When surface-bound NO on the (10-11) facet of ruthenium (0.93 nm² cell) is calculated with rev-vdW-DF2, the mean adsorption energy per adsorbate (negative if bound) (11.9 per nm²) is -2.73 eV, the mean adsorption energy per adsorbate (negative if bound) (13.0 per nm²) is -2.64 eV and the mean adsorption energy per adsorbate (negative if bound) (15.1 per nm²) is -2.46 eV.
When surface-bound CO on the (321) facet of molybdenum (1.11 nm² cell) is calculated with optB88-vdW//rev-vdW-DF2 (remark: the surface itself rearranges; at best metastable in rev-vdW-DF2; a forced packing, past saturation; may be far too high, as forms that rebuild the surface were set aside), the mean adsorption energy per adsorbate (negative if bound) (19.8 per nm²) is -0.97 eV.
We ran r²SCAN+rVV10//rev-vdW-DF2 on the CO(ads) layer on hex-MoSi2(10-11) (Si-term.) (1.07 nm² cell) (remark: not checked against measurements; the surface itself rearranges) and found that its mean adsorption energy per adsorbate (negative if bound) (11.2 per nm²) is -0.78 eV.
When an adlayer of NO on Ir(111) (1.03 nm² cell) is calculated with r²SCAN+rVV10//rev-vdW-DF2 (remark: lies above a mixture of thinner and denser layers in rev-vdW-DF2), the mean adsorption energy per adsorbate (negative if bound) (12.6 per nm²) is -1.92 eV and the mean adsorption energy per adsorbate (negative if bound) (13.6 per nm²) is -1.77 eV.
We ran r²SCAN+rVV10//rev-vdW-DF2 on a C6H8 (1,3-cyclohexadiene) adlayer on Rh(111) (1.01 nm² cell, chd: 1,3-cyclohexadiene) (remark: not checked against measurements; the slab's lower magnetic state isn't used) and found that its mean adsorption energy per adsorbate (negative if bound) (1.0 per nm²) is -2.81 eV, its mean adsorption energy per adsorbate (negative if bound) (2.0 per nm²) is -2.62 eV and its mean adsorption energy per adsorbate (negative if bound) (3.0 per nm²) is -2.53 eV.